orthorhombic Sc3AlGe2 (Immm, #71) | DFT-r2SCAN | elastic constant C11 169 GPa | elastic constant C12 67.4 GPa | elastic constant C13 27.4 GPa | elastic constant C22 178 GPa | elastic constant C23 45.3 GPa | elastic constant C33 213 GPa
cubic AuGaAl (F-43m, #216) | DFT-r2SCAN | elastic constant C11 136 GPa | elastic constant C12 97.7 GPa | elastic constant C44 42.8 GPa
Ti6RuZn5 (Cmmm) | DFT-r2SCAN | elastic constant C11 257 GPa | elastic constant C12 40.8 GPa | elastic constant C13 115 GPa | elastic constant C22 263 GPa | elastic constant C23 120 GPa | elastic constant C33 181 GPa
hexagonal MoTe2 (molybdenum ditelluride) (P-6m2, #187) | r²SCAN+rVV10 | elastic constant C11 126 GPa | elastic constant C12 34.3 GPa | elastic constant C13 13.8 GPa | elastic constant C33 35.1 GPa | elastic constant C44 8.4 GPa
LaZnAl (C2/m) | DFT-r2SCAN | elastic constant C44 48.9 GPa | elastic constant C55 24.9 GPa | elastic constant C66 51.3 GPa | elastic constant C15 3.9 GPa | elastic constant C25 -0.8 GPa | elastic constant C35 13.8 GPa
orthorhombic ZnCrSnS4 (Imma, #74) | DFT-r2SCAN | elastic constant C44 39.6 GPa | elastic constant C55 40.3 GPa | elastic constant C66 21.5 GPa
monoclinic Sr2In3Sn (Cm, #8) | DFT-r2SCAN | elastic constant C11 74.0 GPa | elastic constant C12 25.7 GPa | elastic constant C13 17.5 GPa | elastic constant C22 65.7 GPa | elastic constant C23 34.7 GPa | elastic constant C33 57.9 GPa
monoclinic Ni(NH3)2C2O4 (C2/c, #15) | r²SCAN+U+rVV10 | elastic constant C46 -5.9 GPa